DFT (r2SCAN) gives a-Ti₀.₆Pr₀.₄O₁.₈/GaN (remark: a learned potential made the glass) a density of the dielectric of 4.848 g/cm3 and an electronic contribution to the insulator's dielectric constant of 4.347.
DFT (r2SCAN) gives a-Si₀.₉Ge₀.₁O₂/Si (remark: a learned potential made the glass; this method failed its lab check) a density of the dielectric of 2.433 g/cm3 and an electronic contribution to the insulator's dielectric constant of 2.197.
DFT (r2SCAN) predicts that a-B₂Ba₂O₅/GaN (remark: a learned potential made the glass) has a density of the dielectric of 4.047 g/cm3 and an electronic contribution to the insulator's dielectric constant of 2.710.
DFT (r2SCAN) gives a-BaTiO₃/4H-SiC (remark: a learned potential made the glass) a density of the dielectric of 4.274 g/cm3 and an electronic contribution to the insulator's dielectric constant of 3.422.
DFT (r2SCAN) predicts that a-Ta₀.₇Y₀.₃O₂.₂/GaN (remark: a learned potential made the glass) has a density of the dielectric of 6.645 g/cm3 and an electronic contribution to the insulator's dielectric constant of 3.810.
DFT (r2SCAN) predicts that a-Zr₀.₆Be₀.₄O₁.₆/4H-SiC (remark: a learned potential made the glass) has a density of the dielectric of 4.483 g/cm3 and an electronic contribution to the insulator's dielectric constant of 3.962.
DFT (r2SCAN) predicts that a-LaTaO₄/4H-SiC (remark: a learned potential made the glass) has a density of the dielectric of 6.990 g/cm3 and an electronic contribution to the insulator's dielectric constant of 4.053.
DFT (r2SCAN) gives a-Nd₀.₇Hf₀.₃O₁.₆₅/GaN (remark: a learned potential made the glass) a density of the dielectric of 7.340 g/cm3 and an electronic contribution to the insulator's dielectric constant of 4.092.
DFT (r2SCAN) gives a-Si₀.₆Sc₀.₄O₁.₈/4H-SiC (remark: a learned potential made the glass) a density of the dielectric of 2.682 g/cm3 and an electronic contribution to the insulator's dielectric constant of 2.716.
DFT (r2SCAN) predicts that a-La₀.₈Be₀.₂O₁.₄/GaN (remark: a learned potential made the glass) has a density of the dielectric of 5.790 g/cm3 and an electronic contribution to the insulator's dielectric constant of 4.056.
DFT (r2SCAN) predicts that amorphous B0.6Al0.4O1.5 on Si (remark: a learned potential made the glass; this method failed its lab check) has a density of the dielectric of 2.106 g/cm3 and an electronic contribution to the insulator's dielectric constant of 2.210.
DFT (r2SCAN) gives a-Mg₀.₉Sr₀.₁O/GaN (remark: a learned potential made the glass) a density of the dielectric of 3.089 g/cm3 and an electronic contribution to the insulator's dielectric constant of 2.952.
DFT (r2SCAN) gives a-B₀.₉P₀.₁O₁.₆/Ge₇Sn (remark: a learned potential made the glass; this method failed its lab check) a density of the dielectric of 1.589 g/cm3 and an electronic contribution to the insulator's dielectric constant of 1.922.
DFT (r2SCAN) gives a-Ba₀.₇La₀.₃O₁.₁₅/GaN (remark: a learned potential made the glass) a density of the dielectric of 5.262 g/cm3 and an electronic contribution to the insulator's dielectric constant of 3.659.
DFT (r2SCAN) predicts that a-LuScO₃/4H-SiC (remark: a learned potential made the glass) has a density of the dielectric of 6.687 g/cm3 and an electronic contribution to the insulator's dielectric constant of 3.923.
DFT (r2SCAN) predicts that a-B₂O₃/Ga₂AsP (remark: a learned potential made the glass; this method failed its lab check) has a density of the dielectric of 1.553 g/cm3 and an electronic contribution to the insulator's dielectric constant of 1.930.
DFT (r2SCAN) gives a-Hf₀.₆Dy₀.₄O₁.₈/4H-SiC (remark: a learned potential made the glass) a density of the dielectric of 8.644 g/cm3 and an electronic contribution to the insulator's dielectric constant of 3.955.
DFT (r2SCAN) predicts that a-Ge₀.₇Ti₀.₃O₂/4H-SiC (remark: a learned potential made the glass) has a density of the dielectric of 3.345 g/cm3 and an electronic contribution to the insulator's dielectric constant of 2.861.
DFT (r2SCAN) gives amorphous Hf0.8Ga0.2O1.9 on InAlAs2 (remark: a learned potential made the glass; this method failed its lab check) a density of the dielectric of 8.430 g/cm3 and an electronic contribution to the insulator's dielectric constant of 4.051.
DFT (r2SCAN) predicts that a-HfO₂/3C-SiC (remark: a learned potential made the glass; this method failed its lab check) has a density of the dielectric of 8.912 g/cm3 and an electronic contribution to the insulator's dielectric constant of 4.128.
DFT (r2SCAN) gives a-Si₃N₄/4H-SiC (remark: a learned potential made the glass) a density of the dielectric of 2.773 g/cm3 and an electronic contribution to the insulator's dielectric constant of 3.871.
DFT (r2SCAN) predicts that a-La₀.₈Zn₀.₂O₁.₄/GaN (remark: a learned potential made the glass) has a density of the dielectric of 5.989 g/cm3 and an electronic contribution to the insulator's dielectric constant of 4.160.
DFT (r2SCAN) predicts that a-Ga₀.₆Ti₀.₄O₁.₇/4H-SiC (remark: a learned potential made the glass) has a density of the dielectric of 4.125 g/cm3 and an electronic contribution to the insulator's dielectric constant of 3.747.
DFT (r2SCAN) predicts that amorphous Y0.6La0.4O1.5 on InAs (remark: a learned potential made the glass; this method failed its lab check) has a density of the dielectric of 5.315 g/cm3 and an electronic contribution to the insulator's dielectric constant of 3.901.